Crystal, Case, Method, Remark, Energy relative to the bulk rutile (P42/mnm) phase [meV per cation]
a free-standing (110) film of 4 cation layers cut from rutile (P42/mnm) TiO2, "in-plane lattice relaxed, with areas as cut, bare", LDA on r2SCAN+rVV10 geometries, not checked against measurements; these methods wrongly put other TiO2 phases below rutile, 216.8